C-type scandium oxide, H at an interstitial site next to a missing O atom (H_{i}–v_{O}) by PBE0 → binding energy (positive if they attract) (v_O(+2) + H_i(+1) → v_O–H_i(+3)) -0.35 eV, binding energy (positive if they attract) (v_O(0) + H_i(-1) → v_O–H_i(-1)) 0.25 eV